Computed values

ordered CoSi1.5Ge0.5 in Pn-3m / r2SCAN meta-GGA / electronic density of states near the Fermi level (within about 0.4 eV) 0.317 states/eV per atom / mixing energy relative to CoSi2 and CoGe2 in the Fm-3m structure 33.92 meV/atom
Ca2PdCuP2 in P-6m2, zirconium substitutional on calcium, 1 in 18 / r2SCAN meta-GGA (remark: doubtful) / electronic density of states near the Fermi level (within about 0.4 eV) 0.243 states/eV per atom
ScPtZn in Cmcm, neutral boron interstitial, 36-atom cell / r2SCAN meta-GGA / electronic density of states near the Fermi level (within about 0.4 eV) 0.465 states/eV per atom
Mg4Pd5Au4 in P-1, Fe substituting for Pd (next to 3 Au, 5 Mg and 4 Pd), 1 in 10 / r2SCAN meta-GGA / electronic density of states near the Fermi level (within about 0.4 eV) 0.362 states/eV per atom / spin polarization ratio near the Fermi energy -13.69 % / total spin magnetic moment of the cell 3.389 μ_B / largest local spin magnetic moment μ_spin 3.329 μ_B
MoCu3Se4 in P-43m, neutral copper antisite on the selenium site, 32-atom cell / vdW-DF3-opt1 / electronic density of states near the Fermi level (within about 0.4 eV) 0.627 states/eV per atom
TiTa4NbC6 in Pmm2, hafnium substitutional on titanium, 1 in 4 / DFT (PBEsol) / electronic density of states near the Fermi level (within about 0.4 eV) 0.316 states/eV per atom
B19 VPt in Pmma / MS0 / electronic density of states near the Fermi level (within about 0.4 eV) 0.967 states/eV per atom
ScTe in P63/mmc, Sn substituting for Sc, 25% Sn / HISS / electronic density of states near the Fermi level (within about 0.4 eV) 0.434 states/eV per atom
ordered PdTeSe0.5S0.5, bromine substitutional on selenium in a sheet, 1 in 4 / HSE06+D3(BJ) / electronic density of states near the Fermi level (within about 0.4 eV) 0.310 states/eV per atom
Heusler MnFe2Si, indium substitutional on silicon, 1 in 8 / HSE03 (remark: doubtful: the result may owe much to the strain of another method's geometry) / electronic density of states near the Fermi level (within about 0.4 eV) 0.513 states/eV per atom / spin polarization ratio near the Fermi energy -43.73 % / total spin magnetic moment of the cell 65.66 μ_B / largest local spin magnetic moment μ_spin 3.432 μ_B
CaMg4Rh in Pmma, neutral calcium antisite on the rhodium site, 48-atom cell / r2SCAN meta-GGA / electronic density of states near the Fermi level (within about 0.4 eV) 0.525 states/eV per atom
Sc2Hf2N3 in P-1, neutral C interstitial, 28-atom cell / r2SCAN+D3(BJ) / electronic density of states near the Fermi level (within about 0.4 eV) 0.273 states/eV per atom
Fe4Ir3Ni in C2/m, osmium substitutional on iron, 1 in 16 / optPBE-vdW (remark: not the ground state) / electronic density of states near the Fermi level (within about 0.4 eV) 1.234 states/eV per atom / spin polarization ratio near the Fermi energy 7.71 % / total spin magnetic moment of the cell 33.92 μ_B / largest local spin magnetic moment μ_spin 2.261 μ_B
Ag4BiSb in F-43m, neutral silver vacancy defect, 24-atom cell / optB88-vdW / electronic density of states near the Fermi level (within about 0.4 eV) 0.405 states/eV per atom
Pd4CuAl3 in P4/mmm / r2SCAN meta-GGA / electronic density of states near the Fermi level (within about 0.4 eV) 0.303 states/eV per atom
UReB3 in P63/mmc, strontium substitutional on uranium, 1 in 6 / SCAN+rVV10 / electronic density of states near the Fermi level (within about 0.4 eV) 0.464 states/eV per atom